DFT results

With HSEsol, we obtain for Cu substituting for Rh in TiRh3 (Pm-3m) (16.7% Cu) a D(E) averaged from about 0.4 eV below to about 0.4 eV above E_F of 0.545 states/eV per atom.

Calculations on a neutral vacancy on the Se sublattice (V_Se) (site 2 of 7) in monoclinic TaW3SSe7 (Pm, #6) (24-atom supercell) with rVV10 yield a D(E) averaged from about 0.4 eV below to about 0.4 eV above E_F of 0.248 states/eV per atom.

With vdW-DF-C09, we obtain for LaFe2Ga9 (P6/mmm) a D(E) averaged from about 0.4 eV below to about 0.4 eV above E_F of 0.474 states/eV per atom.

Calculations on Hf3N (P6322) with DFT-PBEsol (remark: doubtful: the average over energy may be far from the value at the Fermi level itself, and can even change the other way) yield a D(E) averaged from about 0.4 eV below to about 0.4 eV above E_F of 0.545 states/eV per atom.